DFT results

Q: What does r²SCAN with independent particles and HSE06's gap, at long wavelengths give for ThSeS (space group Pnma) (gap: HSE06, wavelength: 589, thickness: 500)?
A: The independent-particle refractive index in the long-wavelength limit is 2.97 and the zero-frequency birefringence at the independent-particle level is 0.046.

Task: estimate the r²SCAN with independent particles and HSE06's gap, at long wavelengths result for tetragonal C2 Ca1 N2 S2 (space group P-42_1m) (gap: HSE06, wavelength: 546, thickness: 500).
Answer: independent-particle refractive index in the long-wavelength limit 1.97 and zero-frequency birefringence at the independent-particle level 0.731

Task: estimate the r²SCAN+rVV10 with independent particles and HSE06's gap, at long wavelengths result for orthorhombic O1 Sn1 (space group Cmcm) (gap: HSE06, wavelength: 589, thickness: 500).
Answer: independent-particle refractive index in the long-wavelength limit 2.21 and zero-frequency birefringence at the independent-particle level 0.176
In experiments on O1 Sn1 (P4/nmm), the refractive index is 2.78 (at 589 nm).

Task: estimate the r²SCAN+rVV10 with independent particles and HSE06's gap, at long wavelengths result for orthorhombic Cs2 Se2 Te1 (space group Imm2) (gap: HSE06, wavelength: 589, thickness: 500).
Answer: independent-particle refractive index in the long-wavelength limit 2.54 and zero-frequency birefringence at the independent-particle level 0.849

Q: What does r²SCAN+rVV10 with independent particles and HSE06's gap, at long wavelengths give for γ-PdCl2 (space group P2_1/c) (gap: HSE06, wavelength: 589, thickness: 500)?
A: The independent-particle refractive index in the long-wavelength limit is 2.32 and the zero-frequency birefringence at the independent-particle level is 0.479.
Experimentally, it has a refractive index of 2.5 (monoclinic, at 589 nm, greatest principal value).